Calculated properties

With HSE06, we obtain for a C dangling bond (backed by three Si) with added SH near the interface of Al2O3 on 4H-SiC(0001) (in the 4H-SiC, 1.1 Å away from interface 2 with Al2O3, C face (000-1)) (remark: one site in one model; the site was built around H, so may be tight; a lower structure may be missing; the passivant also bonds to other atoms; a nearby site is lower; a lower state of another sort isn't counted; its depth differs with its charge; not checked against measurements) a passivation reaction energy (negative if exothermic) exchanging atoms with orthorhombic S8 and H2 molecules (Fermi level at mid-gap of 4H-SiC) of 1.80 eV and a ΔE_pass for H2S → 1/2 H2 passivation (exothermic < 0), EF at midgap of 4H-SiC of 2.23 eV.